Simulation summary

- Mn diffusion along the Σ11 [1-10] symmetric tilt boundary with a (113) boundary plane in fcc Rh: RPBE (remark: the same calculation in r2SCAN missed its lab check) energy of the substitutional Mn above the most stable state of Mn there 0.00 eV, energy of the pair of substitutional Mn and a vacancy on Rh sites above the most stable state of Mn there 1.35 eV, energy of the Mn interstitial or interstitialcy above the most stable state of Mn there 2.31 eV
- Mn diffusion along the Σ7(321)[-111] STGB in fcc Cu: DFT-r2SCAN (remark: this method missed its lab check) energy of the substitutional Mn above the most stable state of Mn there 0.00 eV, energy of the pair of substitutional Mn and a vacancy on Cu sites above the most stable state of Mn there 0.24 eV, energy of the Mn interstitial or interstitialcy above the most stable state of Mn there 0.46 eV